## zinc-blende Ge0.5Si0.5, Fe(Si) defect
r2SCAN, against HSE06's band edges results
acceptor CTL w.r.t. VBM: 0.68 eV
depth ΔE of the deepest defect level from the closer of Ec and Ev: 0.42 eV

## Ti3O in P-31c
DFT (r2SCAN) results
shear modulus: 53 GPa
elastic modulus: 144 GPa

## Ag2HgGeTe3S in Cm, no. 8
HSEsol results
theoretical E_gap: 0.51 eV

## Zr4Zn2O in C2/m, no. 12
DFT (r2SCAN) results
average volume per atom: 17.6 Å³/atom

## ZrMoN2 in P63/mmc
DFT (r2SCAN) results
average volume per atom: 10.9 Å³/atom

## Tb2PbTe in I41/amd, no. 141
r2SCAN+rVV10 results
formation energy from the elements: -1.24 eV per atom

## Ta3Mo2Os in P-3m1, no. 164
DFT (r2SCAN) results
compression modulus: 266 GPa

## Mn7F16 in C2/m, no. 12
a learned potential, on slabs that it relaxed and DFT didn't results
Wulff-averaged surface energy from slabs optimized by a machine learning interatomic potential without DFT relaxation: 0.40 J m-2
area fraction of the dominant facet family in the Wulff shape (MLIP-relaxed slabs, no DFT relaxation): 50 %
Wulff shape flatness (MLIP-relaxed slabs, no DFT relaxation): 2.32
equilibrium crystal shape (ECS) elongation from MLFF-relaxed slabs without DFT relaxation: 1.15
Wulff shape sphericity (MLIP-relaxed slabs, no DFT relaxation): 0.80

## Lu3ScS6 in R3, no. 146, (0001) facet
DFT (r2SCAN) results
surface energy: 0.50 J m-2

## Hf6CoGa2 in P-62m, no. 189
DFT (PBEsol) results
shear modulus: 64 GPa
elastic modulus: 165 GPa

## Zn2Al2S5 in C2, no. 5
DFT (r2SCAN) results
r2SCAN electronic dielectric constant: 4.89

## TiTe in P63/mmc, no. 194
r2SCAN+rVV10 results
compression modulus: 63 GPa

## GdCl3 in Cmcm, no. 63
DFT (r2SCAN) results
remark: the magnetic order is undecided
largest site-resolved magnetic moment: 6.96 μ_B
spontaneous magnetization: 0.80 T
E(lowest non-FM order) − E(FM): 0.0 meV per magnetic atom
experiment: GdCl3 (P63/m): saturation magnetisation = 0.845 T (maximum (low-temperature limit) value)

## Ag2CuSbTe4 in I-42m, no. 121, (1 1 1) facet
DFT (r2SCAN) results
surface energy: 0.27 J m-2

## LiVO3 in P21/c, no. 14
r2SCAN+rVV10 results
formation energy from the elements: -2.55 eV per atom

## Zn7Ta8MoO28 in P1, no. 1
DFT (r2SCAN) results
formation energy from the elements: -2.52 eV per atom